Computed values

compound	space group	method	remark	magnetic moment [μB/atom]
sodium metaphosphate	I4_1/a	r2SCAN	-	0.0
Fe9Al2B9	Cmcm	r2SCAN	-	0.8
Fe5As2Te2	P4_2/m	r2SCAN	-	1.4
YbNi2	Fd-3m	r2SCAN	-	0.0
Cs3Pd6In2Sn4	P-3m1	r2SCAN+rVV10	-	0.0
Mg2IrGa	P6_3/mmc	r2SCAN+rVV10	-	0.0
VTc2Ge	Fm-3m	r2SCAN+rVV10	-	0.0
Co4IrPd4	P63/mmc	r2SCAN	the magnetic order is undecided	0.1
Zr5In2C3H2	P3m1	PBEsol	-	0.0
Lu3GeV7WO24	P1	HSE06	-	0.0
SrSc2Se4	P2/m	HSEsol	-	0.0
CsTa3Te3	P6_3/m	r2SCAN+rVV10	-	0.0
Ti9Si12Se2S	Imm2	r2SCAN	-	0.0
PaVO5	Pba2	r2SCAN	-	0.0
SrBiZnVO6	Pnma	r2SCAN	-	0.0
Y7AlSi8O28	C2	PBE0	-	0.0
Li2SrBr4	Cmc2_1	r2SCAN	-	0.0
Na3W10Si16	I4/mmm	r2SCAN+rVV10	the magnetic order is undecided	0.0
Ti13Si3B20	P-6m2	r2SCAN	-	0.0
Ba2SF2	P-3m1	r2SCAN+rVV10	-	0.0
CdSnSe2	Pnma	PBEsol	-	0.0
scandium monosilicide	Pnma	r2SCAN	-	0.0
RbCuZrS3	Pnma	r2SCAN	-	0.0
sodium lanthanum oxide	R-3m	r2SCAN	-	0.0